formula & symmetry & method & calculated least direct gap [eV] & calculated band gap with spin-orbit coupling [eV] \\
\hline
NaCu₃Zr₂O₆ & C2/m, #12 & HSE06 & 3.77 & 3.63 \\